DFT results

Within HSE, 36H-SiC ((0001) in-plane biaxial strain of -0.75%) is found to have a strain normal to the (0001) plane of 0.154 %.

Within HSE, trigonal TlNO2 (P3121) ((0001) in-plane biaxial strain of -1.2%) is found to have a strain normal to the (0001) plane of 1.193 %.

Ta2GaC MAX phase (P63/mmc) ((0001) in-plane biaxial strain of +2%) was studied in r²SCAN, where its strain normal to the (0001) plane equals -2.138 %.

rhombohedral Ca2OsBiO6 (R-3) ((0001) in-plane biaxial strain of -1%) was studied in HSE, where its strain normal to the (0001) plane equals 0.970 %.

4Hb-TaS2 (P63/mmc) ((0001) in-plane biaxial strain of +1%) was studied in r²SCAN+D3(BJ), where its strain normal to the (0001) plane equals -0.394 %.

Hf2SnS5Se (P3m1) (-1.5% biaxial strain in the (0001) plane) was studied in HSE06+D3, where its strain normal to the (0001) plane equals 0.685 %.

Within r²SCAN, LaB4C4 (P-6m2) (+1.2% biaxial strain in the (0001) plane) is found to have a strain normal to the (0001) plane of -0.279 %.

Within r²SCAN, Ta2WSiC4 (P3m1) (+2.25% biaxial strain in the (0001) plane) is found to have a strain normal to the (0001) plane of -2.021 %.

hexagonal MnCo3 (P63/mmc) ((0001) in-plane biaxial strain of +2%) was studied in GGA-PBEsol, where its strain normal to the (0001) plane equals -1.165 %.

rhombohedral Sn2SiGe2 (R3m) ((0001) in-plane biaxial strain of -1.2%) was studied in r²SCAN, where its strain normal to the (0001) plane equals 0.584 %.

h-BN (P63/mmc) (-3% biaxial strain in the (0001) plane) was studied in r²SCAN+rVV10, where its strain normal to the (0001) plane equals -0.676 %.

Within r²SCAN+rVV10, trigonal Al3B3N4As2 (P3m1) ((0001) in-plane biaxial strain of -0.5%) is found to have a strain normal to the (0001) plane of 0.174 %.